DFT results

ScPuO4 (R-3m) by r²SCAN+U => magnetic moment on the plutonium atom 2.86 Bohr magnetons
AlCuLuLi (F-43m) by r²SCAN => lutetium 5d occupation number per atom 2.6, occupied Lu 5d band centre relative to EF -2.12 eV, lutetium 4f occupation number per atom 14, occupied Lu 4f band centre relative to EF -4.73 eV, copper 3d occupation number per atom 9.6, occupied Cu 3d band centre relative to EF -3.44 eV
BaMnAm2S5 (I4/mcm) by r²SCAN => DOS at the Fermi level (SOC included) 0.85 per eV per atom
Y3Sr (P-6m2) by r²SCAN => E_form 0.1 eV per atom
C4H4N2O2 (Pbca) by r²SCAN+rVV10 => effective mass of electrons 2.40 m_0
Zn3Pd2Ti2 (C2/m) by r²SCAN => R(450 nm) 42 %, R(550 nm) 54 %, R(633 nm) 57 %, R(650 nm) 57 %
Co10Fe4CrGe5 (R-3m) by r²SCAN => total magnetic moment per atom 1.4 μ_B/atom
Sn3Pt4LaBa2 (P-4m2) by r²SCAN => platinum 5d occupation number per atom 9.1, occupied Pt 5d band centre relative to EF -3.26 eV, tin 5s occupation number per atom 1.5, occupied Sn 5s band centre relative to EF -7.63 eV, tin 5p occupation number per atom 3.0, occupied Sn 5p band centre relative to EF -2.94 eV